[HSE06] Pd₂W₃ (No. 139), (110) plane strained biaxially by +1%: volume per atom = 15.2 Å³ per atom
[PBEsol] trigonal ZrLi₂F₆: elastic stiffness coefficient c33 = 115.6 GPa, elastic stiffness coefficient c44 = 46.07 GPa, Voigt-Reuss-Hill Poisson ratio ν_VRH = 0.245, polycrystalline P-wave velocity = 5.458 km/s, S-wave velocity of the polycrystalline material = 3.171 km/s, Debye temperature Θ_D from the average sound velocity = 470.1 K
[HSE06] Y4SeTe2 (R-3m): calculated E_g = 0.00 eV
[AM05] InAu₄Ba₂Si₃ (No. 115): DOS within ~0.2 eV of E_F = 0.447 states/eV per atom